Computed values

- Al₈As₇Sb [Cm]: HSE06 calculated width of the largest electronic gap close to EF 1.716 eV, calculated highest occupied to lowest unoccupied eigenvalue gap 1.716 eV
- K₂Li₂HfSe₄ [C2/m]: r2SCAN volume per atom 24.2 Å³/atom
- FrLiMgTe₂ [I4̄m2]: HSE06 lattice parameter a 4.667 Å, lattice parameter c 15.99 Å, mass density 4.859 g cm⁻³, mean distance to the closest neighbouring atom 3.073 Å, minimum distance between any two atoms 2.818 Å
- ZrTiTe₃ [P2₁/m]: SOGGA volume per atom 24.7 Å³/atom
- Ta₂NbMoCo₁₂ [C2]: PBEsol average DOS within approximately ±0.4 eV of the Fermi level 0.982 states/eV per atom
- RaO [Fm3̄m], (110)-oriented surface, film 10.0 angstroms in thickness: r2SCAN ionization potential (IP) 2.43 eV
- TaMn₂S₆ [C2/m], neutral vacancy on the Mn sublattice, 27-atom simulation cell, with respect to the elemental phases: r2SCAN+rVV10 formation enthalpy 3.80 eV
- Zn₂Si₂P₃Sb [C2]: PET-OMat-S (machine-learned potential) VRH shear modulus G 45.46 GPa, E_Hill 112.6 GPa, VRH Poisson's ratio 0.239, longitudinal sound velocity vl (polycrystalline) 5.816 km s⁻¹, polycrystalline shear wave velocity 3.408 km s⁻¹, Debye characteristic temperature from elastic data 405.8 K
- Hf₃Zr₃GaSb₂ [P6̄2m], (101̄0)-oriented surface, film 13.0 angstroms in thickness: PBEsol E_surf 1.85 J m⁻²
- Sr₂Au₂Bi [P4/mbm]: HSE06 average DOS within approximately ±0.4 eV of the Fermi level 0.445 states/eV per atom
- BaSr₂Ag₆ [P6/mmm], neutral Ag self-interstitial, supercell of 27 atoms: HSE12 average DOS within approximately ±0.4 eV of the Fermi level 0.330 states/eV per atom
- YMn₂PN [Cmcm], (100)-oriented surface, film 3.6 angstroms in thickness: r2SCAN+rVV10 spin polarization around the Fermi energy 19.24 %, maximum local spin moment 3.793 Bohr magnetons
- Nb6MoSn [Pm-3], As substituting for Sn, 1 in 4: r2SCAN substitution energy E_sub -0.69 eV
- Pd₄Ag [R3̄m], (101̄1)-oriented surface, film 4.8 angstroms in thickness: r2SCAN+SOC (remark: doubtful: it includes the strain energy of another functional's geometry) E_surf 1.63 J m⁻²
- In₄Se₃S, neutral vacancy on the In sublattice (site 8 of 8) in a sheet, 32-atom simulation cell, with respect to the elemental phases: PBEsol (remark: doubtful: the cells may differ in a second way, such as a distortion that only some of them made, so their differences needn't come from the stated change) formation enthalpy 2.42 eV
- Ca4AuAgN2 [Amm2], (010) surface, 7.0 Å film: HISS calculated band gap 0.26 eV